First-principles data

At the G0W0+BSE level, MgLa2GeO6 (R-3) (remark: doubtful) shows a binding energy E$_{b}$ of the lowest-energy direct exciton of 0.574 eV, a lowest optically allowed excitonic transition energy of 6.414 eV and a BSE refractive index at 589 nm of 2.070.